Simulation summary

an optimally tuned hybrid (PBE-based, with a spin-orbit correction) predicts that monoclinic LaTaO4 [P21/c] has a calculated difference between the minimum direct gap and the fundamental gap with the optimally tuned hybrid functional of 0.10 eV.
an optimally tuned hybrid (PBE-based, with a spin-orbit correction) predicts that Ta₂O₃Cl₄ [Pnma] has a calculated difference between the minimum direct gap and the fundamental gap with the optimally tuned hybrid functional of 0.07 eV.
an optimally tuned hybrid (PBE-based, with a spin-orbit correction) gives Ca2ZrTiO6 [R3] a calculated difference between the minimum direct gap and the fundamental gap with the optimally tuned hybrid functional of 0.08 eV.
an optimally tuned hybrid (PBE-based, with a spin-orbit correction) predicts that NaY(O₂)₂ [Fddd] has a calculated difference between the minimum direct gap and the fundamental gap with the optimally tuned hybrid functional of 0.00 eV.
an optimally tuned hybrid (PBE-based, with a spin-orbit correction) predicts that ordered GeI₀.₅Cl₃.₅ [Cm] has a calculated difference between the minimum direct gap and the fundamental gap with the optimally tuned hybrid functional of 0.06 eV.
an optimally tuned hybrid (PBE-based, with a spin-orbit correction) predicts that La₃Cu₃P₄ [I4̄3d] has a calculated difference between the minimum direct gap and the fundamental gap with the optimally tuned hybrid functional of 0.00 eV.
an optimally tuned hybrid (PBE-based, with a spin-orbit correction) predicts that NaHg₂InO₄ [C2/m] has a calculated difference between the minimum direct gap and the fundamental gap with the optimally tuned hybrid functional of 0.15 eV.
an optimally tuned hybrid (PBE-based, with a spin-orbit correction) gives post-titanite CaGe₂O₅ a calculated difference between the minimum direct gap and the fundamental gap with the optimally tuned hybrid functional of 0.00 eV.
an optimally tuned hybrid (PBE-based, with a spin-orbit correction) predicts that trigonal magnesium arsenide has a calculated difference between the minimum direct gap and the fundamental gap with the optimally tuned hybrid functional of 0.17 eV.
an optimally tuned hybrid (PBE-based, with a spin-orbit correction) predicts that scandium oxybromide (ScOBr) [Pmmn] has a calculated difference between the minimum direct gap and the fundamental gap with the optimally tuned hybrid functional of 0.02 eV.
an optimally tuned hybrid (PBE-based) predicts that magnesium metaborate (MgB₂O₄) [C2/c] has a calculated difference between the minimum direct gap and the fundamental gap with the optimally tuned hybrid functional of 0.24 eV, a tuned SR EXX fraction of 35.9 % and a second central moment of the Wannier function used in the tuning procedure of 0.77 Å².
an optimally tuned hybrid (PBE-based, with a spin-orbit correction) predicts that TlInS2 [R-3m] has a calculated difference between the minimum direct gap and the fundamental gap with the optimally tuned hybrid functional of 0.56 eV.
an optimally tuned hybrid (PBE-based, with a spin-orbit correction) predicts that Cd2ZnGe3O9 [P-3] has a calculated difference between the minimum direct gap and the fundamental gap with the optimally tuned hybrid functional of 0.15 eV.
an optimally tuned hybrid (PBE-based, with a spin-orbit correction) gives defect chalcopyrite cadmium gallium telluride a calculated difference between the minimum direct gap and the fundamental gap with the optimally tuned hybrid functional of 0.00 eV.
an optimally tuned hybrid (PBE-based, with a spin-orbit correction) gives Tl₂BaF₄ [I4/mmm] a calculated difference between the minimum direct gap and the fundamental gap with the optimally tuned hybrid functional of 0.51 eV.
an optimally tuned hybrid (PBE-based, with a spin-orbit correction) gives Ba₂TaN₃ [C2/c] a calculated difference between the minimum direct gap and the fundamental gap with the optimally tuned hybrid functional of 0.01 eV.
an optimally tuned hybrid (PBE-based, with a spin-orbit correction) predicts that Na₃YIn₂O₆ [C2/m] has a calculated difference between the minimum direct gap and the fundamental gap with the optimally tuned hybrid functional of 0.22 eV.
an optimally tuned hybrid (PBE-based, with a spin-orbit correction) gives ThWO₄(TeO₃) [P2₁/c] a calculated difference between the minimum direct gap and the fundamental gap with the optimally tuned hybrid functional of 0.00 eV.
an optimally tuned hybrid (PBE-based) predicts that CaMg₂P₂ [P3̄m1] has a calculated difference between the minimum direct gap and the fundamental gap with the optimally tuned hybrid functional of 1.13 eV, a tuned SR EXX fraction of 26.3 % and a second central moment of the Wannier function used in the tuning procedure of 3.02 Å².
an optimally tuned hybrid (PBE-based, with a spin-orbit correction) gives Rb2(IO3)(NO3) [Cm] a calculated difference between the minimum direct gap and the fundamental gap with the optimally tuned hybrid functional of 0.00 eV.
an optimally tuned hybrid (PBE-based, with a spin-orbit correction) predicts that La₂ZnO₄ [I4/mmm] has a calculated difference between the minimum direct gap and the fundamental gap with the optimally tuned hybrid functional of 0.90 eV.
an optimally tuned hybrid (PBE-based, with a spin-orbit correction) gives CaLa3ON3 [R3m] a calculated difference between the minimum direct gap and the fundamental gap with the optimally tuned hybrid functional of 0.00 eV.
an optimally tuned hybrid (PBE-based, with a spin-orbit correction) gives Zn2GaO2(BO3) [Pbam] a calculated difference between the minimum direct gap and the fundamental gap with the optimally tuned hybrid functional of 0.05 eV.
an optimally tuned hybrid (PBE-based, with a spin-orbit correction) predicts that K₃Sn₃Sb₂As [Cmc2₁] has a calculated difference between the minimum direct gap and the fundamental gap with the optimally tuned hybrid functional of 0.06 eV.